{"compound": "(20-1) Ag3GeO4 surface", "space_group": "C2, no. 5", "method": "DFT-r2SCAN", "γ_surf [J/m²]": 0.56}
{"compound": "CoTeO3", "space_group": "Pnma", "system": "(110) surface", "method": "r2SCAN+U+rVV10", "γ_surf [J/m²]": 0.77}
{"compound": "EuRh3B", "space_group": "Pm-3m", "system": "(111) surface", "method": "r2SCAN+rVV10", "γ_surf [J/m²]": 2.16}
{"compound": "(001) Al2BiAs surface", "space_group": "I-42d, no. 122", "method": "r2SCAN+rVV10", "γ_surf [J/m²]": 0.92}
{"compound": "ZrAgZn", "space_group": "P63/mmc", "system": "(0001) surface", "method": "DFT-r2SCAN", "γ_surf [J/m²]": 1.56}
{"compound": "(061) Ca3Au2Bi2 surface", "space_group": "Cmmm, no. 65", "method": "r2SCAN+rVV10", "γ_surf [J/m²]": 0.75}
{"compound": "(010) ScGa15Mo8O48 surface", "space_group": "Fmm2, no. 42", "method": "DFT-r2SCAN", "γ_surf [J/m²]": 0.73}
{"compound": "(20-23) NbSn surface", "space_group": "P6_3/mmc, no. 194", "method": "DFT-r2SCAN", "remark": "perhaps lowered by a distortion", "γ_surf [J/m²]": 0.94}
{"compound": "(11-1) Ba8Ga8O19 surface", "space_group": "C2/m, no. 12", "method": "DFT-r2SCAN", "remark": "perhaps lowered by a distortion", "γ_surf [J/m²]": 0.76}
{"compound": "(210) K2GeSe4 surface", "space_group": "P2_1/c, no. 14", "method": "r2SCAN+rVV10", "γ_surf [J/m²]": 0.28}
{"compound": "(10-12) La5Ge3 surface", "space_group": "P6_3/mcm, no. 193", "method": "DFT-r2SCAN", "γ_surf [J/m²]": 0.80}
{"compound": "ZnMo8O10", "space_group": "I41md", "system": "(110) surface", "method": "r2SCAN+rVV10", "γ_surf [J/m²]": 2.52}
{"compound": "Pd3Tl2S2", "space_group": "R-3m", "system": "(0001) surface", "method": "DFT-r2SCAN", "γ_surf [J/m²]": 0.32}
{"compound": "(023) Y4PbS2 surface", "space_group": "Cmcm, no. 63", "method": "DFT-r2SCAN", "γ_surf [J/m²]": 0.95}
{"compound": "(01-12) CoPtO2 surface", "space_group": "R-3m, no. 166", "system": "non-spin-polarized", "method": "DFT-r2SCAN", "γ_surf [J/m²]": 1.57}
{"compound": "(010) Y3TaN4 surface", "space_group": "Cmmm, no. 65", "method": "r2SCAN+rVV10", "γ_surf [J/m²]": 1.53}
{"compound": "(10-11) Mn4Fe3Al surface", "space_group": "R-3m, no. 166", "method": "DFT-r2SCAN", "γ_surf [J/m²]": 1.80}
{"compound": "(10-1) ordered Ba0.0625Ca0.9375GeO3 surface", "space_group": "Cm, no. 8", "method": "DFT-r2SCAN", "γ_surf [J/m²]": 1.30}
{"compound": "Cu2BeSnTe4", "space_group": "I-4", "system": "(112) surface", "method": "r2SCAN+rVV10", "remark": "may be polar", "γ_surf [J/m²]": 0.51}
{"compound": "(120) orthorhombic Ni3(AsO4)2 surface", "method": "r2SCAN+U+rVV10", "γ_surf [J/m²]": 1.49}
{"compound": "La5Pb3", "space_group": "P63/mcm", "system": "(11-22) surface", "method": "DFT-r2SCAN", "γ_surf [J/m²]": 0.77}
{"compound": "(100) Sc2GeTe4 surface", "space_group": "C2/m, no. 12", "method": "DFT-r2SCAN", "remark": "may be polar", "γ_surf [J/m²]": 0.51}
{"compound": "(010) SiAs4Se8 surface", "space_group": "P1, no. 1", "method": "r2SCAN+rVV10", "γ_surf [J/m²]": 0.15}
{"compound": "(001) HfTa2C2 surface", "space_group": "Immm, no. 71", "method": "DFT-r2SCAN", "γ_surf [J/m²]": 2.96}
{"compound": "(001) perovskite CaTcO3 surface", "method": "DFT-r2SCAN", "γ_surf [J/m²]": 1.61}
{"compound": "Cd2GeS4", "space_group": "I-42m", "system": "(301) surface", "method": "DFT-r2SCAN", "γ_surf [J/m²]": 0.37}
{"compound": "(110) Rh3Si7 surface", "space_group": "Im-3m, no. 229", "method": "DFT-r2SCAN", "γ_surf [J/m²]": 1.41}
{"compound": "(001) Hf2CuN surface", "space_group": "Cmcm, no. 63", "method": "DFT-r2SCAN", "γ_surf [J/m²]": 1.88}
{"compound": "(01-18) CuPt-ordered GaAs0.5P0.5 surface", "space_group": "R3m, no. 160", "method": "DFT-r2SCAN", "γ_surf [J/m²]": 0.80}
{"compound": "La4Sn5Si2", "space_group": "P2/m", "system": "(20-1) surface", "method": "DFT-r2SCAN", "γ_surf [J/m²]": 0.71}
{"compound": "(100) Zr7NbC8 surface", "space_group": "Fm-3m, no. 225", "method": "DFT-r2SCAN", "γ_surf [J/m²]": 1.66}
{"compound": "Mg4ZnO5", "space_group": "C2/m", "system": "(101) surface", "method": "DFT-r2SCAN", "γ_surf [J/m²]": 1.04}